First-principles data

Formula	Space group	Case	Method	Remark	Result
a-HfO2/a-InGaZn4O7 stack	-	O atom (bonded to 3 Hf at 2.00 to 2.77 Å and 1 Zn at 2.07 Å; 2.3 Å from the defect's centre; 3.6 Å into the amorphous HfO2 from the interface) at an O vacancy (charge 0; 3.1 Å into the amorphous HfO2 from the interface) in a stack	DFT-HSE06	one small model of the interface; includes a wider rearrangement of the stack	ground-state IAO charge of O -0.87 e
hydrogen loss from adsorbed C2H2 (C2H2* → CHC* + H*) on the Si/Ti-terminated C54-TiSi2(131) slab with bulk axes a < b < c	-	-	RPBE//rev-vdW-DF2	not checked against measurements	reaction energy with each species adsorbed separately 0.77 eV
bare Co(0001)	-	surface Co atom (bonded to 9 Co, and to Zn of the adsorbate; level with the adsorbate-free surface's top heavy atom; one of 3 alike) beside the adsorbed product of the step ZnEt* → Zn* + Et* (earlier: ZnEt2 dissociates at its bond to Et), coverage 1.19 per nm²	RPBE ΔSCF on r2SCAN+rVV10 geometries	its lab check passed, but had no case like this; its calibration, in a metal, may not carry over; the product may have lower forms; about the mean of a spin-split line	Co 2p3/2 core-level binding energy relative to E_F (calibrated against one experimental peak) 778.15 eV
low-quartz SiO2 (0001) surface covered with geminal silanols at 9.7 OH groups per nm²	-	etch step (*O)2SiF2 + ClF3(g) → (*O)SiF3 + *OClF2 (ClF3 breaking the Si-O back bond), 1.44 nm² cell	r2SCAN+rVV10	not checked against measurements	E_ads = E(surface + reactant) − E(surface) − E(reactant) -0.64 eV; ΔE (separated reactants → product) 0.27 eV
HfZrO4	Pc	Ge on Hf's site, net spin 0 μB at charge 0 and 1 μB at charge -1	DD-r2SCAN	one charge is never the lowest (negative U); one vibration describes it poorly; from an extrapolated curve; such values missed their lab check	electron–phonon coupling strength (Huang–Rhys factor) in charge state -1, from the geometry of charge state 0 63
supported Rh_5 cluster on θ-TaN(0001) terminated by a complete NH layer at the next N positions	-	lowest form found, unreacted with the surface	r2SCAN+rVV10	this method missed its lab check; rests on an intact structure that is metastable against reacting with the surface; the program warned about an electronic state; the slab's magnetism may be an artefact; an idealized termination	energy per atom relative to the bulk metal 2.56 eV; binding energy per atom relative to free atoms (positive = bound) 3.23 eV
clean β2(2×4)-reconstructed InAs(001)	-	neutral Al atom on In's site, 2.96 nm² cell	r2SCAN+rVV10	this method missed its lab check	layer-6-to-layer-2 fourfold-site segregation energy, negative if favourable 0.24 eV; E_seg (layer 6 → layer 2, threefold site), negative if favorable 0.41 eV; segregation energy from layer 6 to layer 4, negative if favorable -0.01 eV
gas-phase abstraction from Ga(C2H5)3 by atomic oxygen to form Ga(C2H4)(C2H5)2 and OH	-	-	ωB97M-V//ωB97X-D3(BJ)	this method missed its lab check on activation energies; the saddle lies below the separated products	transition-state enthalpy relative to the separated reactants at 298 K for the triplet pathway -99.6 kJ mol⁻¹
Al(CH3)2–H bond-breaking step AlH(CH3)2* → Al(CH3)2* + H* on Al-terminated Al3Ta(110) with 8.6 CH3 nm⁻² preadsorbed	-	1.4 nm² cell	r2SCAN+rVV10//rev-vdW-DF2	the same calculation in rev-vdW-DF2 missed its lab check on clean surfaces' barriers; the layer has a lower arrangement that the search missed; the layer rearranges into a higher form than its reference, and a lower one may exist	energy of the activated complex relative to the reactant in the gas phase 0.73 eV
Ir(hfac)(CO)2(ads) → Ir(hfac)(CO)(ads) + CO(ads) on Ir(111) bearing 7.4 Si atoms per square nanometre	-	1.61 nm² cell, hfac: hexafluoroacetylacetonate	harmonic transition-state theory on optB88-vdW//rev-vdW-DF2	the same calculation in rev-vdW-DF2 missed its lab check on clean surfaces' barriers; the surface itself rearranges; the barrier may be too high, as the path starts above the reactants' lowest state; may be too fast, as any rise to the separated fragments isn't counted	log10 of the forward rate constant in s⁻¹ at 200 °C -4.9; log10 of the forward rate constant in s⁻¹ at 300 °C -1.5; log10 of the forward rate constant in s⁻¹ at 400 °C 0.8
bare β-Ga2O3(010)	-	Cl atom (bonded to Hf; Cl-Hf 2.31 Å) of intact adsorbed HfCl4, coverage 0.73 per nm²	PBEsol ΔSCF on r2SCAN+rVV10 geometries	its lab check passed, but had no case like this; the surface is metastable, as it has a lower form; at best metastable, as a reacted form is lower; a bond of the surface opens	Cl 2p3/2 core-level binding energy (CLBE, from the surface's pre-adsorption vacuum level, aligned to one measured peak) 204.57 eV
gaseous CH2CHNCCH2	-	10 Pa in 100 Pa of N2	unimolecular rate theory on CCSD(T)//PBE0-D3(BJ)	the same calculation in ωB97M-V missed its lab check on main-group rates; faster routes may be missing	lg(k_upper / s⁻¹) at 100 °C, one-step unimolecular decomposition, sum over channels -19.2; lg(k_upper / s⁻¹) at 200 °C, one-step unimolecular decomposition, sum over channels -11.4; lg(k_upper / s⁻¹) at 300 °C, one-step unimolecular decomposition, sum over channels -6.5; lg(k_upper / s⁻¹) at 400 °C, one-step unimolecular decomposition, sum over channels -3.2; temperature at which the upper bound on the total single-step unimolecular decomposition rate constant reaches 0.01 s⁻¹ 450 °C
Ta substituting for Ru in amorphous Ru80P20	-	mean over sites	RPBE on r2SCAN geometries	the same calculation in r2SCAN missed its lab check; a learned potential made the glass; sites were chosen for an easy hop of the host's atom	relative activation energy for vacancy hopping vs Ru (barrier difference less binding) -0.54 eV
reconstructed OH-terminated amorphous InGaZnO4 surface after OH-to-Br exchange at 1.7 nm⁻²	-	recoil ejection of Br from the surface, kick along the outward normal to the Br atom, which has 1 Br-Ga bond to the surface and lies 0.85 Å below the highest atom, 1.16 nm² cell at 0 K	HSE06 on r2SCAN geometries	not checked against measurements; a learned potential made the glass	frozen-geometry removal energy E_rem of neutral Br 3.94 eV
monoclinic ZrO2	P21/c	Hg on Zr's site, charge -1, spin 1/2, about C1 symmetry	DFT-HSE06	this charge is never the stable one	sum of Hg atomic spin populations 0.19 electrons; sum of O atomic spin populations 0.82 electrons; sum of Zr atomic spin populations -0.01 electrons
glassy HfF4	-	ligand transfer F* + HCOOH → HCOO* + HF, which hands HCOO to a top Hf atom (originally bonded to 6 F), 1.39 nm² cell	RPBE//r2SCAN+rVV10	not checked against measurements; one site of one small amorphous model	E_ads of the reactant prior to reaction (more negative = stronger binding) -0.63 eV; E_rxn, isolated reactants to isolated products 0.23 eV; energy of reaction from the isolated reactants to the adsorbed products, without desorption 0.11 eV; desorption energy of the volatile product 0.12 eV; overall reaction energy for the lowest-energy surface structure found, separated reactants to separated products 0.22 eV
the reaction Al(CH3)* → Al* + CH3* on Al-terminated Al3Ti(110) precovered with 10.7 C per nm²	-	1.4 nm² cell	rev-vdW-DF2	this method missed its lab check on clean surfaces' barriers; the surface itself rearranges; the layer rearranges into a lower form than its reference; the layer has a lower arrangement that the search missed; the saddle has no imaginary mode on a rigid slab; may include a further rebuilding of the surface	reverse activation barrier from the separately adsorbed products 0.78 eV
a shorted capacitor of polar (Pca21) Hf0.5Zr0.5O2 (001) between Ti-ended TiN(111) electrodes	-	8 cation planes thick, ordered alloy, rock-salt TiN strained to fit the film, single domain, polarization counted from cubic fluorite, with Ga in place of all the outermost cations and 1/2 O removed for each outermost cation at its top interface	LDA on r2SCAN+rVV10 geometries	not checked against measurements; an interface reacted	difference in average electron barrier height of the two interfaces (polarization up minus down) 0.00 eV; net energy change on reversing the polarization from down to up -0.74 J m⁻²
moly disilicide	I4/mmm, No. 139	Mo-Si divacancy	r2SCAN + transition-state theory with r2SCAN vibrations	this method missed its lab check on diffusion in compounds; a lower path may exist; uses lower magnetic states in which it wasn't relaxed; an unusually large prefactor, for which the harmonic approximation is untested	log10 D_defect (cm²/s) at 300 °C, in-plane (⊥ c) -36.0
reactant complex (RC) for the ligand-exchange reaction MoI4 + SiH3N(CH3)2 → Mo(N(CH3)2)I3 + SiH3I in the gas phase	-	triplet	ωB97X-D3(BJ)	-	d(Si–I) for the bond formed by the reaction 3.47 Å; MBO of the Si–I bond that forms in the reaction 0.05
one added water molecule (whole or as two hydroxyls) in amorphous Ga-Zn oxide (Ga:Zn = 1:1)	-	Fermi level at the conduction band minimum, against water vapour	DFT-HSE06	a learned potential made the glass; not checked against measurements, and a related check on crystals missed; without dispersion	standard deviation over sites beside voids of the formation energy, charge 0, as two hydroxyls 0.44 eV; spread (standard deviation) of the formation energy across near-void sites, charge state 0, as a whole molecule 0.21 eV
interstitial H atom near the interface of Al2SiO5 with GaN(0001)	-	3.9 Å into the GaN from interface 1, the Ga face, (0001), of GaN against Al2SiO5, bonded to 1 N at charge +1, bonded to 3 Ga at charge -1	DFT-HSE06	one site in one model; its depth differs with its charge; this method missed its lab check; includes rebonding	ΔQ = (Σ m_i ΔR_i²)^½ between charge states +1 and -1 7.4 amu^½ Å
amorphous InZnO_x (In/Zn = 2/1)	-	O atom (bonded to 4 In; 2.16 Å from the defect) at interstitial H (charge -1; as a hydroxyl; nearest metals Zn at 2.3 Å, In at 2.5 Å, In at 2.7 Å, In at 2.8 Å and In at 2.9 Å)	DFT-r2SCAN	such values missed their lab check; a learned potential made the glass; it may ionize in a larger cell; metals trap two of the electrons, and in HSE06 such forms are almost never as stable as charge +1	C_Q (e²qQ/h) of ¹⁷O 3.98 MHz; asymmetry parameter η of the electric field gradient tensor 0.30
tantalum aluminum carbide (Ta2AlC)	P63/mmc, No. 194	Zr diffusion by exchange with a vacancy, starting from Zr on Al's site and a vacancy of Al, whose lowest pair has Zr moved to Ta's site	optB86b-vdW on r2SCAN geometries	the same calculation in r2SCAN missed its lab check; diffusion in real samples may be far faster	E_a for diffusion, equilibrium c_v, vs. bulk Al 3.97 eV